Simulation summary

Compound	Symmetry	System	Theory	Computed energy gap [eV]	expt.
FrRbK2OBr2	I4mm	-	DFT-HSE06	2.16	-
AgCd2InO4	I-42m	-	SCAN+rVV10	0.00	-
ordered Cd0.5Zn0.5S	Pmc21	-	GW (G₀W₀@r2SCAN)	2.76	-
Pt2Si	I4/mmm	+1% uniaxial strain parallel to [001]	DFT-PBEsol	0.00	-
SnGeTe	P4/nmm	-	DFT-HSE06	0.00	-
β-cristobalite AlPO4	F-43m	-	DFT-HSE06	7.13	AlPO4 (phase not stated): optical gap = 8.1 eV
Ni2CuIn3	P-3m1	-	HSE12s	0.00	-
Mg2HgI4	R-3m	-	DFT-HSE06	3.45	-